Calculated properties

Calculations on Mg2Sn3PbAs4 (space group Pm) with HSE06 hybrid DFT yield a density of states within about 0.4 eV of the Fermi level of 0.215 states/eV per atom and an energy of mixing from MgSn2As2 and MgPb2As2 in the R-3m structure of 4.435 meV/atom.